Computed values

Formula	Symmetry	Theory	Result	experimental value
monoclinic ordered Na0.5Li0.5NO3	C2/c	r2SCAN shifted to the HSE06 gap	refractive index at 589 nm (at 25° from c) 1.37; refractive index at 589 nm (along b) 1.73; refractive index at 589 nm (at 41° from a) 1.74	-
monoclinic SrFe(PO4)F2	P21/c	r2SCAN+U shifted to the HSE06 gap	refractive index at 589 nm (at 56° from c) 1.70; refractive index at 589 nm (along b) 1.74; refractive index at 589 nm (at 28° from a) 1.82	-
monoclinic LiGeTaO5	C2/c	r2SCAN shifted to the HSE06 gap	refractive index at 589 nm (perpendicular to the bc plane) 1.85; refractive index at 589 nm (along b) 1.90; refractive index at 589 nm (along c) 1.95	-
rhombohedral Li4Tm3ScSe8	R-3m	r2SCAN shifted to the HSE06 gap	refractive index at 589 nm (across c) 2.74; refractive index at 589 nm (along c) 2.56	-
triclinic Na2Mn3O7	P-1	r2SCAN+U shifted to the HSE06 gap	refractive index at 589 nm (at 34° from a) 2.03; refractive index at 589 nm (at 55° from b) 2.36; refractive index at 589 nm (at 14° from c) 2.36	-
trigonal KAgTcBr6	P-31c	r2SCAN+rVV10 shifted to the HSE06 gap	refractive index at 589 nm (across c) 2.47; refractive index at 589 nm (along c) 2.20	-
tetragonal Tl3FeCl5	I422	r2SCAN+U+rVV10 shifted to the HSE06 gap	refractive index at 589 nm (across c) 2.13; refractive index at 589 nm (along c) 2.09	-
SnGe3Br8	R-3m	r2SCAN+rVV10 shifted to the HSE06 gap	refractive index at 589 nm (across c) 2.58; refractive index at 589 nm (along c) 2.48	-
CrSi2	Fddd	r2SCAN shifted to the HSE06 gap	refractive index at 589 nm (along a) 5.85; refractive index at 589 nm (along b) 4.71; refractive index at 589 nm (along c) 4.75	CrSi2 (P6222): refractive index 5.462 (at 1549.8 nm, polycrystalline film), refractive index 2.458 (at 400 nm, polycrystalline film)
monoclinic C2H8N5O3P	P21/c	r2SCAN+rVV10 shifted to the HSE06 gap	refractive index at 589 nm (at 40° from c) 1.48; refractive index at 589 nm (along b) 1.71; refractive index at 589 nm (at 45° from a) 1.75	-
Tl3Mn2SnCl9	P-3m1	r2SCAN+U+rVV10 shifted to the HSE06 gap	refractive index at 589 nm (across c) 2.08; refractive index at 589 nm (along c) 2.10	-
trigonal Fr2PtF6	P-3m1	r2SCAN shifted to the HSE06 gap	refractive index at 589 nm (across c) 1.65; refractive index at 589 nm (along c) 1.63	-
Fr2AgF8	I4/mmm	r2SCAN shifted to the HSE06 gap	refractive index at 589 nm (across c) 1.71; refractive index at 589 nm (along c) 2.53	-
BiTiAsO5	P-1	r2SCAN+rVV10 shifted to the HSE06 gap	refractive index at 589 nm (at 20° from c) 2.21; refractive index at 589 nm (at 35° from b) 2.31; refractive index at 589 nm (at 49° from a) 2.38	-
rhombohedral Ba3FeRhO6	R-3c	r2SCAN+U shifted to the HSE06 gap	refractive index at 589 nm (across c) 2.18; refractive index at 589 nm (along c) 2.45	-
Bi4SnSe7	P-3m1	r2SCAN+rVV10 shifted to the HSE06 gap	refractive index at 589 nm (across c) 5.93; refractive index at 589 nm (along c) 4.99	-
Sr2ZnNi2(PO4)4	P1	r2SCAN+U shifted to the HSE06 gap	refractive index at 589 nm (at 15° from c) 1.40; refractive index at 589 nm (at 49° from a) 1.74; refractive index at 589 nm (at 34° from b) 1.79	-
triclinic C18H24MgN2O10	P-1	r2SCAN+rVV10 shifted to the HSE06 gap	refractive index at 589 nm (at 50° from c) 1.48; refractive index at 589 nm (at 41° from b) 1.82; refractive index at 589 nm (at 38° from a) 1.91	-
rhombohedral ordered Mg0.25Cd0.75Br2	R-3m	r2SCAN+rVV10 shifted to the HSE06 gap	refractive index at 589 nm (across c) 2.01; refractive index at 589 nm (along c) 1.98	-
Cs4NiP2S8	P-1	r2SCAN+rVV10 shifted to the HSE06 gap	refractive index at 589 nm (at 38° from a) 1.95; refractive index at 589 nm (at 42° from b) 1.96; refractive index at 589 nm (at 36° from c) 2.13	-
triclinic C7H9BrClNO4	P-1	r2SCAN+rVV10 shifted to the HSE06 gap	refractive index at 589 nm (at 46° from a) 1.57; refractive index at 589 nm (at 23° from b) 1.78; refractive index at 589 nm (at 22° from c) 1.87	-
Na4HgAs2	R-3m	r2SCAN+rVV10 shifted to the HSE06 gap	refractive index at 589 nm (across c) 2.52; refractive index at 589 nm (along c) 4.03	-
triclinic Ca4HfN4	P-1	r2SCAN shifted to the HSE06 gap	refractive index at 589 nm (at 44° from a) 2.42; refractive index at 589 nm (at 47° from a) 2.46; refractive index at 589 nm (at 45° from c) 2.48	-
tetragonal Sc2VO4(AsO4)	I-4m2	r2SCAN shifted to the HSE06 gap	refractive index at 589 nm (across c) 2.01; refractive index at 589 nm (along c) 2.18	-